Sb(OH)2(OSb(OH)2) + H2O → 2 Sb(OH)3 in water, 1 M undissociated species in pure water, implicit solvent only; PBE0-D3(BJ)/SMD//B3LYP-D4 (remark: checked against only a few measurements); ΔG of reaction (25 °C) -2.1 kJ mol⁻¹
a 2-atom Co cluster on θ-TaN(0001), with a full layer of NH in the places of the next N, lowest form found, unreacted with the surface; r2SCAN+rVV10 (remark: this method missed its lab check; rests on an intact structure that is metastable against reacting with the surface; the program warned about an electronic state; the slab's magnetism may be an artefact; an idealized termination); average adatom–adatom binding energy per atom of the cluster, isolated-adatom reference (positive = attractive) -0.38 eV; single-atom removal energy, referenced to an isolated adatom on the surface -0.76 eV; per-atom atomisation energy of the adsorbed cluster into gas-phase atoms, leaving the clean slab 2.57 eV
amorphous InGaZnO_x (In/Ga/Zn molar ratio 1/2/1), O atom (neighbours Ga at 1.89 Å (which has 4 O), Ga at 1.92 Å (3 O), Ga at 1.98 Å (5 O); 2.08 Å from the defect) at an O vacancy holding one H (charge -1; as H on metal; the missing O was bonded to 3 Ga; nearest metals Ga at 1.4 Å, Zn at 2.0 Å, Ga at 2.3 Å, Zn at 3.0 Å and Ga at 3.2 Å); HSE06 ΔSCF on r2SCAN geometries (remark: not checked against measurements; a learned potential made the glass; metals trap two of the electrons, and in HSE06 such forms are almost never as stable as charge +1; without the cell's charged background, about 0.2 eV higher per unit of positive charge); O 1s core-level shift (CLS) from the mean O binding energy in the pristine film 0.30 eV
pristine (100) surface of TiN, reaction Ru(EtCp)2 → C14H17Ru* + H* (by C-H scission, on the surface's metal atoms; Ru(EtCp)2 = bis(ethylcyclopentadienyl)ruthenium) at a full inhibitor layer of benzotriazole (bound by benzotriazole → C6H4N3* + ½ H2; 5.0 per nm²), less one molecule per cell,, surface cell area 1.78 nm²; rev-vdW-DF2//r2SCAN+rVV10 (remark: not checked against measurements; from a constrained structure, not a true saddle); E_TS relative to the separated reactants 3.31 eV; activation barrier from the adsorbed state 3.89 eV; change in transition-state energy due to the inhibitor (inhibited − uninhibited, most favorable site on each) 2.83 eV
gaseous CH2=CF, name: 1-fluorovinyl radical; r2SCAN-D4//ωB97X-D3(BJ) (remark: not checked against measurements); vertical IE 10.45 eV; VEA 0.53 eV; vertical electron detachment energy of the anion 1.92 eV
bare Ru(0001) surface, Cl atom (bonded to 3 Ru of the surface) of reacted WOCl4 (split into Cl3OW (on Ru) and Cl (on Ru)), coverage = 0.99/nm2; r2SCAN on r2SCAN+rVV10 geometries (remark: other products may be lower); ground-state Bader charge of Cl -0.45 e; Bader charge of Cl with the core hole (hole charge included) -0.02 e; Bader electrons gained by the adsorbate upon core-hole creation (overestimates the charge transfer) 0.65
polar orthorhombic (Pca21) HfO2 with Al on 6.25% of the cation sites and Nb on 6.25% of the cation sites, stress-free, one quasi-random Hf28Al2Nb2O64 cell; HSE06 (remark: not checked against measurements); calculated band gap E_g (counting any defect levels) 4.82 eV
Zr5Sb3S (space group No. 193), geometry optimized at the r²SCAN level; HSE06; product of bulk resistivity and electron mean free path for current along a, with constant mean free path 35.5 ×10⁻¹⁶ Ω m²; resistivity–mean free path product for transport along c, constant-λ approximation 16.1 ×10⁻¹⁶ Ω m²; product of bulk resistivity and electron mean free path ρ_0λ (constant λ, conductivity averaged over directions) 25.3 ×10⁻¹⁶ Ω m²
Gd-substituted wurtzite GaN (8.33% cation-site substitution), zero stress, single Ga44Gd4N48 SQS, monodomain state; HSE06 (remark: the same calculation in r2SCAN+rVV10 missed its lab check); piezoelectric tensor component d33 4.4 pm/V; piezoelectric tensor component d31 -2.1 pm/V; piezoelectric tensor component d15 -3.3 pm/V; substrate-clamped piezoelectric response d33,f along c 3.06 pm/V
perovskite BaTiO3 with 5 Zr for Ti in 8 formula units, one quasi-random cell, stress-free, space group Amm2, pseudocubic axes a ≤ b ≤ c; r2SCAN+rVV10 (remark: not checked against measurements; functionals give different space groups); a-axis length 4.099 angstrom; cell length b 4.146 angstrom; unit-cell dimension c 4.146 angstrom; V per formula unit 70.47 Å3; average inter-octahedral bond angle at the shared anions 176.2 °; max. cell-angle deviation from 90° 0.1 °
amorphous Si3N4, surface groups: 4.3 NH2/nm² + 4.3 NH/nm², Mo(CO)6 adsorbed on a full inhibitor layer of butylamine (bound by BuNH2 → C4H11N*; 1.7 per nm²), at a gas pressure of 10 Pa, in a 1.16 nm² simulation cell; transition-state theory on rev-vdW-DF2//r2SCAN+rVV10 (remark: not checked against measurements; one patch of a glass that a learned potential made; the slab has a lower form; with estimated vibrations); log₁₀ of the equilibrium fractional surface coverage of the undissociated molecule at 250 °C, reactions excluded -8.8
an In vacancy with added H near the interface of amorphous Al2O3 on amorphous In3GaZn2O8, 2.3 Å into the amorphous In3GaZn2O8 from interface 1; r2SCAN (remark: one site in one model; one charge is only metastable; the glass itself may hold the carrier; the same calculation in HSE06 missed its lab check); thermodynamic transition level ε(0/-1) relative to the valence band maximum of amorphous In3GaZn2O8 1.38 eV
bare, unpassivated NiSi(010) (space group No. 62, Pnma setting, b shortest), Mo atom (bonded to 6 C, and to Ni of the surface) of intact adsorbed Mo(CO)6, coverage = 0.89/nm2; r2SCAN ΔSCF on r2SCAN+rVV10 geometries (remark: not checked against measurements; the thin slab distorts; the surface is metastable, as it has a lower form; at best metastable, as a reacted form is lower; a bond of the surface opens; less sure for a transition metal in a compound); Mo 3d5/2 binding energy plus the adsorbate-free surface's work function minus the 3d5/2 binding energy of Mo bonded to 6 C in gaseous molybdenum hexacarbonyl -2.03 eV; initial-state part of the Mo 3d5/2 shift (relative to Mo bonded to 6 C in gaseous hexacarbonylmolybdenum, after adding the adsorbate-free surface's work function) 0.30 eV; final-state (screening) part of the Mo 3d5/2 shift (relative to Mo bonded to 6 C in gaseous hexacarbonylmolybdenum, after adding the adsorbate-free surface's work function) -2.33 eV
LiSr2Ge3 (space group Pnnm), r2SCAN structure, axes c < a < b; LAK + Boltzmann transport with a constant mean free path (remark: the same calculation in r2SCAN missed its lab check; so anisotropic that a polycrystal's value can lie far from the mean; numerically unsure, as it hardly conducts in one direction); ordinary low-field Hall coefficient R_H for B ∥ a at 295 K (negative for electrons) 2.24 ×10⁻¹⁰ m³/C; ordinary low-field Hall coefficient R_H for B ∥ b at 295 K (negative for electrons) 16.2 ×10⁻¹⁰ m³/C; 295 K low-field ordinary Hall coefficient (B along c, electrons negative, holes positive) 32.2 ×10⁻¹⁰ m³/C; direction-averaged ordinary low-field Hall coefficient R_H at 295 K (negative for electrons) 16.9 ×10⁻¹⁰ m³/C
diamond-cubic germanium, Ir_Ge, net spin moment: 1 μB for charge 0, 0 μB for charge -1; r2SCAN (remark: the spin is unsure; one charge would lose its carrier to a band; this method missed its lab check); (0/−) acceptor level above the valence band 0.47 eV; (0/−) acceptor level below the conduction band -0.02 eV
amorphous form of InGaZnO4, Zn atom (bonded to 4 O; 3.23 Å from the defect) at an O vacancy (charge 0; the missing O was bonded to 1 In, 1 Ga and 2 Zn; nearest metals Ga at 1.8 Å, In at 2.3 Å, Zn at 2.5 Å, Zn at 2.5 Å and Zn at 3.2 Å); HSE06 on r2SCAN geometries (remark: such values missed their lab check; a learned potential made the glass); C_Q(⁶⁷Zn) -17.0 MHz